Calculations on monoclinic Lu2Ni2O7 (C2/m, monoclinic) with r2SCAN+U yield a net magnetic moment μ of 0.0 μB/atom.
Calculations on orthorhombic zinc silicon nitride (Pna2_1, orthorhombic) with DD-r2SCANH with spin-orbit coupling yield a calculated bandgap of 5.5 eV.